Calculated properties

Calculations on the elementary step Rh(CH2CHCH2)2* + O* → Rh(CH2CHCH2)(CH2CHCH)* + OH* on Rh(100) with harmonic transition-state theory on optB88-vdW//rev-vdW-DF2 (remark: the same calculation in rev-vdW-DF2 missed its lab check on barriers) yield a log10 of the forward rate constant in s⁻¹ (200 °C, per site at unit coverages) of 3.5, a log10 of the forward rate constant in s⁻¹ (300 °C, per site at unit coverages) of 5.1, a log10 of the forward rate constant in s⁻¹ (400 °C, per site at unit coverages) of 6.2 and a log10 of the backward rate constant in s⁻¹ (300 °C, per site at unit coverages) of 2.8.

Calculations on breakdown of Ir(CH2CHCH2)(CO)3* into Ir(CH2CHCH2)(CO)2* and CO* on an Ir(211) surface carrying a preadsorbed O layer of 7.7 atoms per nm² (surface cell area 1.82 nm²) with harmonic transition-state theory on r²SCAN+rVV10//rev-vdW-DF2 (remark: the same calculation in rev-vdW-DF2 missed its lab check on clean surfaces' barriers; an adsorbed state may be short-lived; it may split as it lands; may be too fast, as any rise to the separated fragments isn't counted) yield a log10 of the forward rate constant in s⁻¹ (200 °C) of 13.0, a log10 of the forward rate constant in s⁻¹ (300 °C) of 13.1 and a log10 of the forward rate constant in s⁻¹ (400 °C) of 13.1.